| compound | case | method | remark | theoretical electronic gap of the cell at k = 0 before the gas molecule enters [eV] | theoretical cell bandgap at the Γ point with the molecule adjacent, prior to reaction [eV] | theoretical Eg (Γ point, TS) [eV] | theoretical Γ-point electronic gap of the cell in the reaction's final state [eV] |
|---|---|---|---|---|---|---|---|
| a-SiCN:H (21 at.% H, Si46N32C26H28) | reaction Si-H + HF → Si-F + H2 of one molecule with one Si-H bond, at one 1.49 Å bond picked as typical, with the attacked Si bonded to H at 1.49, N at 1.87, C at 1.88 and C at 1.98 Å, and the leaving H to 1 Si | r2SCAN+rVV10 | the glass is a bond-switching model; this glass's gap and easiest reactions may be those of defects | 1.91 | 1.89 | 1.88 | 1.88 |